Simulation summary

[rVV10] C5H4N2O3Se2 in No. 2: mean electron effective mass = 2.77 m_e
[PBEsol] MnP-type IrSi in Pnma, +3% uniaxial strain along [010]: density of states within about 0.2 eV of the Fermi level = 0.491 states/eV per atom, energy relative to the unstrained cell = 3.683 meV/atom, uniaxial stress, positive in tension = 2.330 GPa
[EV93] SiC in P3m1, -1% uniaxial strain along [1-100]: mean electron effective mass = 0.36 m_e; vs experiment: unstrained SiC (phase not stated): electron mass 0.6 m_e (mean value)
[r²SCAN] vanadium germanide V5Ge3 in No. 193, uniaxial [1-100] strain of +2%, laterally clamped (remark: doubtful): net magnetic moment = 0.31 μB/atom